Calculated properties

Q: What does binary-encounter-Bethe (BEB) theory on G0W0 levels//ωB97X-D3(BJ) give for gaseous GeH(OMe)2 (name: hydridodimethoxogermanium) (remark: this method missed its lab check)?
A: The peak electron-impact total ionization cross section (TICS) is 13.4 Å².

Task: estimate the ωB97M-V/SMD//B3LYP-D4 result for the oxalic-acid wet-etch step cleaving the Ta-O bond of TaO(OH)2-OTaO(OH)2, a cluster representing Ta2O5, in water (microsolvated by 3 extra waters, 1 mol/L etchant, metal binds the entering ligand first) (remark: this method missed its lab check; includes the metal's uptake of water; the metal may hold too few waters; forms with a further bridge, which can be much lower, were left out).
Answer: electronic energy of the reactant complex relative to the isolated reactants -154.7 kJ mol⁻¹, E_el(TS1, Ta-O formation) − E_el(separated reactants) -154.2 kJ mol⁻¹, ΔE_elec(separated reactants → IM1, bond unbroken, new metal-bound group other than H2O) -194.5 kJ mol⁻¹, ΔE‡_elec (separated reactants → TS2, Ta–O bond formation) -162.0 kJ mol⁻¹, electronic energy of IM2 (uncleaved, with a new non-water group attached to the metal) relative to the sum of the isolated reactant energies -226.5 kJ mol⁻¹ and ΔE(TS3) vs. separated reactants (2 H transfers) -160.8 kJ mol⁻¹

Q: What does HISS + transition-state theory with r2SCAN prefactors give for interstitial H in amorphous In-Zn oxide (In:Zn = 2:1) (168-atom sample no. 7) (remark: a learned potential made the glass; the activation energy is too high, to judge by measurements)?
A: The log10 D_0 (cm²/s), q = +1, 100–400 °C is -1.2.

Task: estimate the r2SCAN+rVV10 result for the reaction GeH3SiH3(g) → GeH2SiH3* + H* (dissociative adsorption) at facing atoms of two dimer rows (bare Si and bare Si) on (001)-oriented silicon with a clean 2×1 surface (2.36 nm² supercell) (remark: a state with two lone dangling bonds may have a lower, spin-polarized form).
Answer: ZPVE correction to the reaction energy from separated reactants to the product 0.04 eV

Task: estimate the HSE06 hybrid DFT result for tungsten in an interstitial position in alpha-aluminium oxide in R-3c, No. 167 (total magnetic moment 1 μB for q = +5 and 0 μB for q = +4) (remark: one charge is never the lowest (negative U); the same atoms are lower as another defect; it has rearranged away from the named sites; a lower electronic state was found; an unsure charge correction; one vibration describes it poorly; such values missed their lab check).
Answer: electron–phonon coupling strength (Huang–Rhys factor) in charge state +5, from the geometry of charge state +4 41, effective phonon energy at charge +5, +5/+4 configuration coordinate 41 meV, electron–phonon coupling strength (Huang–Rhys factor) in charge state +4, from the geometry of charge state +5 32, effective phonon energy at charge +4, +5/+4 configuration coordinate 47 meV, PL band width W(0 K) for electron capture by the +5 state 0.53 eV and spectral width of the emission at T = 0 K (h⁺ capture, initial q = +4) 0.60 eV

Task: estimate the r2SCAN+rVV10 result for (001)-oriented polar orthorhombic Hf0.5Zr0.5O2 (space group Pca2_1) between short-circuited (110)-oriented tungsten electrodes (8 cation planes thick, ordered alloy, bcc W strained to fit the film, abrupt single-domain model, polarization counted from cubic fluorite, with Sc in place of all the outermost cations and 1/2 O removed for each outermost cation at its top interface, polarized away from the top interface, planes counted from the interface that the polarization points away from) (remark: not checked against measurements).
Answer: electronic density of states D(E_F) in cation layer 7 0.0086 per eV per cation and electronic density of states D(E_F) in cation layer 8 0.22 per eV per cation

Task: estimate the rev-vdW-DF2 result for Al(CH3)3 adsorbed on Al/Sc-terminated Al3Sc(111) precovered with 2.5 (MeCp) per nm² (surface cell area 2.03 nm²) (remark: this method missed its lab check on clean surfaces; the surface itself rearranges; may include a further rebuilding of the surface; the clean surface's cell may differ in width; it binds differently on the clean surface).
Answer: ΔΔE_ads vs. clean surface (positive = weaker binding) 0.43 eV

Q: What does HSE06 (relaxed in HSE06) + transition-state theory with r2SCAN prefactors give for interstitial H in amorphous In-Ge oxide (In:Ge = 5:1) (mean over sites) (remark: a learned potential made the glass; not checked against measurements; leaves out hops that are too fast for the theory, which lowers the mean)?
A: The order of magnitude (log10) of the per-second rate at which the proton moves to another O by its lowest-barrier hop at 400 °C, charge state +1 is 8.8.

Task: estimate the rev-vdW-DF2 result for an ordered monolayer of the carboxylic acid C12H22O2 (R-COOH → RCOO* + ½ H2, R = undec-10-enyl) on bare (111)-oriented platinum surface (3.75 molecules per square nanometre, with 1 in the computational cell) (remark: this kind of calculation missed its lab check).
Answer: film thickness from the topmost atom of the uncoated substrate to the topmost atom of the monolayer, ignoring hydrogen 12.6 angstrom

Task: estimate the r2SCAN-D4/SMD//B3LYP-D4 result for the aqueous cleavage of the Si-B bond of SiF3-BH3⁻ (a cluster model of boron-doped silicon) by F⁻ (3 further explicit waters, etchant at 1 mol/L, associative path) (remark: this method missed its lab check; continuum solvation is poor at so high a charge).
Answer: Gibbs free energy of the reactant complex relative to the separated reactants at 25 °C 38.1 kJ mol⁻¹, G(TS1) − G(separated reactants) for Si–O bond formation with H transfer at 25 °C 91.1 kJ mol⁻¹, Gibbs energy change from the separated reactants to the first intermediate (adduct) at 25 °C 84.5 kJ mol⁻¹, Gibbs free energy of the second transition state (H transfer) relative to the separated reactants at 25 °C 117.4 kJ mol⁻¹, relative Gibbs energy of the adduct INT2 (25 °C, separated reactants as zero) 9.7 kJ mol⁻¹ and Gibbs energy of the third transition state relative to the separated reactants (Si-F forms and Si-B breaks, 25 °C) 56.5 kJ/mol

Task: estimate the LAK on r2SCAN geometries result for an O atom (bonded to 3 In; 3.61 Å from the defect) at an O vacancy holding one H (charge +1; as H on metal; the missing O was bonded to 4 In; nearest metals In at 2.0 Å, In at 2.1 Å, In at 2.2 Å, In at 2.9 Å and In at 3.5 Å) in glassy In2O3 (remark: such values missed their lab check; a learned potential made the glass).
Answer: ¹⁷O quadrupole coupling C_Q (eQV_zz/h) 5.02 MHz

Task: estimate the r2SCAN+rVV10 result for the reaction Ge-S + HBr → Ge-Br + H-S of one molecule with one Ge-S bond in GeS2 with an amorphous structure (product of attack on Ge with 2 S ligands, at one bond of length 2.35 Å selected for a low TS, leaving S attached to 2 Ge at 83° relative to the bond) (remark: a learned potential made the glass).
Answer: Ge(attacked)–S(leaving) distance 2.86 angstrom, distance of the molecule's bromine atom from the attacked germanium atom 2.40 angstrom, Br(molecule)–H(transferred) distance 2.86 angstrom and r(leaving S···transferred H) 1.35 angstrom

Task: estimate the r2SCAN meta-GGA result for a freestanding 4.03 nm thick membrane with (110) surface orientation, made of cubic OsAl in Pm-3m, No. 221 (number of atomic layers N = 19) (remark: this method missed its lab check on elements' work functions).
Answer: Φ 4.88 eV

Task: estimate the RPBE on r2SCAN geometries result for an Y atom inserted into amorphous TiB2 (atom relaxed after insertion at the largest voids, unweighted mean over sites) (remark: not checked against measurements; a learned potential made the glass; the glass settled further at some sites).
Answer: solution energy relative to bulk Y -1.18 eV

Task: estimate the RPBE on r2SCAN geometries result for the recoil ejection of As from the surface of surface obtained by adding 3.0 Cl atoms per nm² to the bare (110) face of GaAs (kick along the outward normal to the As atom, which has 2 As-Ga and 1 As-As bonds to the surface and lies 0.50 Å below the highest atom, 1.35 nm² cell at 0 K) (remark: not checked against measurements).
Answer: single-point removal energy of neutral As with no geometry optimization 4.48 eV

Q: What does PW6B95-D3(BJ) on a saddle from the learned potential OrbMol-v2 give for the gas-phase reaction WH2Cl4 + H2 → WH3Cl3 + HCl (remark: not checked against measurements; DFT didn't confirm this saddle)?
A: The singlet TS electronic energy with respect to the isolated reactants is 71.0 kJ mol⁻¹.